{"compound": "Mg14HfZn", "space_group": "P-6m2", "method": "DFT (r2SCAN)", "plasma frequency [eV]": 4.02, "r.m.s. Fermi speed [×10⁵ m/s]": 5.57, "λ × ρ0 [×10⁻¹⁶ Ω m²]": 19.1, "minimum plasma frequency [eV]": 3.22, "largest principal plasma frequency [eV]": 4.36, "resistivity–mean free path product along the best axis [×10⁻¹⁶ Ω m²]": 16.4}
{"compound": "ZrAgZnSn", "space_group": "No. 47", "method": "DFT (r2SCAN)", "plasma frequency [eV]": 4.76, "r.m.s. Fermi speed [×10⁵ m/s]": 7.13, "λ × ρ0 [×10⁻¹⁶ Ω m²]": 16.3, "minimum plasma frequency [eV]": 4.08, "largest principal plasma frequency [eV]": 5.27, "resistivity–mean free path product along the best axis [×10⁻¹⁶ Ω m²]": 13.1}
{"compound": "Sc5Au4Zn", "space_group": "P4/mmm", "method": "DFT (r2SCAN)", "plasma frequency [eV]": 4.82, "r.m.s. Fermi speed [×10⁵ m/s]": 5.43, "λ × ρ0 [×10⁻¹⁶ Ω m²]": 11.9, "minimum plasma frequency [eV]": 3.95, "largest principal plasma frequency [eV]": 5.21, "resistivity–mean free path product along the best axis [×10⁻¹⁶ Ω m²]": 10.2}
{"compound": "Y4IrInGe4", "space_group": "C2/m", "method": "DFT (r2SCAN)", "plasma frequency [eV]": 1.71, "r.m.s. Fermi speed [×10⁵ m/s]": 3.02, "λ × ρ0 [×10⁻¹⁶ Ω m²]": 55.1, "minimum plasma frequency [eV]": 1.22, "largest principal plasma frequency [eV]": 2.24, "resistivity–mean free path product along the best axis [×10⁻¹⁶ Ω m²]": 35.1}
{"compound": "LaRuPtGa2", "space_group": "No. 129", "method": "DFT (r2SCAN)", "plasma frequency [eV]": 3.56, "r.m.s. Fermi speed [×10⁵ m/s]": 3.76, "λ × ρ0 [×10⁻¹⁶ Ω m²]": 15.9, "minimum plasma frequency [eV]": 2.89, "largest principal plasma frequency [eV]": 3.85, "resistivity–mean free path product along the best axis [×10⁻¹⁶ Ω m²]": 14.2}
{"compound": "SrPd4In6", "space_group": "No. 121", "method": "DFT (r2SCAN)", "plasma frequency [eV]": 3.50, "r.m.s. Fermi speed [×10⁵ m/s]": 4.43, "λ × ρ0 [×10⁻¹⁶ Ω m²]": 19.0, "minimum plasma frequency [eV]": 3.37, "largest principal plasma frequency [eV]": 3.57, "resistivity–mean free path product along the best axis [×10⁻¹⁶ Ω m²]": 18.4}
{"compound": "AgVTe4", "space_group": "C2/m", "method": "r2SCAN+rVV10", "plasma frequency [eV]": 1.68, "r.m.s. Fermi speed [×10⁵ m/s]": 3.84, "λ × ρ0 [×10⁻¹⁶ Ω m²]": 76.4, "minimum plasma frequency [eV]": 0.95, "largest principal plasma frequency [eV]": 1.98, "resistivity–mean free path product along the best axis [×10⁻¹⁶ Ω m²]": 55.2}
{"compound": "Fe2Pt9In", "space_group": "No. 123", "method": "DFT (r2SCAN)", "plasma frequency [eV]": 3.73, "r.m.s. Fermi speed [×10⁵ m/s]": 3.46, "λ × ρ0 [×10⁻¹⁶ Ω m²]": 13.5, "minimum plasma frequency [eV]": 3.03, "largest principal plasma frequency [eV]": 4.03, "resistivity–mean free path product along the best axis [×10⁻¹⁶ Ω m²]": 11.4}
{"compound": "SrAl2H2", "space_group": "No. 164", "method": "DFT (r2SCAN)", "plasma frequency [eV]": 1.38, "r.m.s. Fermi speed [×10⁵ m/s]": 5.03, "λ × ρ0 [×10⁻¹⁶ Ω m²]": 136, "minimum plasma frequency [eV]": 1.17, "largest principal plasma frequency [eV]": 1.47, "resistivity–mean free path product along the best axis [×10⁻¹⁶ Ω m²]": 125}
{"compound": "Mg2Ir5BeB2", "space_group": "No. 127", "method": "DFT (r2SCAN)", "plasma frequency [eV]": 5.06, "r.m.s. Fermi speed [×10⁵ m/s]": 5.77, "λ × ρ0 [×10⁻¹⁶ Ω m²]": 13.0, "minimum plasma frequency [eV]": 3.41, "largest principal plasma frequency [eV]": 7.32, "resistivity–mean free path product along the best axis [×10⁻¹⁶ Ω m²]": 6.55}
{"compound": "MgScHfS4", "space_group": "No. 74", "method": "DFT (r2SCAN)", "plasma frequency [eV]": 2.85, "r.m.s. Fermi speed [×10⁵ m/s]": 4.27, "λ × ρ0 [×10⁻¹⁶ Ω m²]": 26.7, "minimum plasma frequency [eV]": 2.35, "largest principal plasma frequency [eV]": 3.45, "resistivity–mean free path product along the best axis [×10⁻¹⁶ Ω m²]": 19.1}
{"compound": "Mg8Au", "space_group": "I4/mmm", "method": "DFT (r2SCAN)", "plasma frequency [eV]": 6.67, "r.m.s. Fermi speed [×10⁵ m/s]": 10.1, "λ × ρ0 [×10⁻¹⁶ Ω m²]": 11.7, "minimum plasma frequency [eV]": 6.31, "largest principal plasma frequency [eV]": 7.34, "resistivity–mean free path product along the best axis [×10⁻¹⁶ Ω m²]": 10.2}